According to SevenNet-0 (machine-learned potential), V3Ni2Ir (space group C2/m) has a cell volume per atom of 12.5 Å3/atom. According to LDA, a neutral gallium-on-arsenic antisite defect (Ga_{As}) (site 2 of 3) in Ga8PAs7 (space group Fmm2) (32-atom host supercell, chemical potentials taken from the elemental phases) (remark: doubtful: it includes the strain energy of another functional's geometry) has an E_f of 1.70 eV. At the r2SCAN+SOC level, a neutral scandium self-interstitial (Sc_{i}) in Sc8RuCu2 (space group P-1) (simulation box of 33 atoms) shows a density of states within about 0.4 eV of the Fermi energy of 0.770 states/eV per atom. At the LAK level, nickel on the silicon site (Ni_{Si}) in Ti3FeAl3Si2 (space group P31m) (substitution level 1/6) (remark: doubtful: it includes the strain energy of another functional's geometry) shows a substitution energy E_sub of -0.13 eV. According to r2SCAN, a (10-11)-oriented surface of Ta3Nb4Co6 (space group R-3m) (slab thickness = 4.2 Å) (remark: doubtful: the cells may be in different spin or electronic states, so their differences needn't come from the stated change) has a γ_surf of 2.85 J m-2. At the PBEsol level, a (100)-oriented surface of LaZnSi (space group I-4m2) (slab thickness = 4.2 Å) (remark: doubtful: the gap is so narrow that the bands may be crossed or inverted) shows a calculated minimum direct band gap of 0.204 eV. At the PBEsol level, palladium on the platinum site (Pd_{Pt}) in MnCo3PtNi3 (space group Pmm2) (substitution level 1/4) shows a density of states within about 0.4 eV of the Fermi energy of 1.366 states/eV per atom, a spin polarisation near the Fermi level of -24.99 %, a total magnetic moment per cell of 39.01 μB and a maximum site-projected spin moment of 2.808 μB. According to PBEsol+U, a (10-10)-oriented surface of heterogenite (HCoO2) (space group R-3m) (slab thickness = 8.2 Å) (remark: doubtful: it includes the strain energy of another functional's geometry) has a γ_surf of 3.25 J m-2.